Simulation summary

BaSrSiO4 in P212121, at 600 K
functional: r2SCAN
phonon frequency below which 50% of the heat is carried for a grain size of 100 nm: 55 1/cm
phonon frequency below which 90% of the heat is carried for a grain size of 100 nm: 249 1/cm